Simulation summary

Formula & Space group & Case & Functional & Remark & VBM depth below vacuum [eV] \\
\hline
rhombohedral Bi2Se3 & - & nanosheet, 2 layers & LDA & - & 5.74 \\
GeSiN2O (010) & Cm & 7.5 Å film & RPBE & - & 6.19 \\
cubic BAs (110) & F-43m & 20.4 Å film & PBE+rVV10L & - & 5.10 \\
In2O2ClBr & Pmm2 & nanosheet, 1 layer & PBE+D3 & doubtful & 7.41 \\